Computed values

formula; symmetry; case; theory; remark; result
BaAg2SbAs; P4/mmm; superlattice with 2/2 periodicity; r²SCAN; -; energy of formation -0.6 eV/atom
RuInSn; P4/mbm; superlattice with 1/1 periodicity; MACE-MPA-0 (machine-learned potential); -; bulk modulus 94 GPa
Rb2AlGaS4; C2; 1 + 1 superlattice; r²SCAN; doubtful; hole mass (harmonic mean over directions) 2.438 m_e
Mg2Cd2CoCu3; P4/mmm; superlattice with 2/2 periodicity; r²SCAN; doubtful; bulk modulus 84 GPa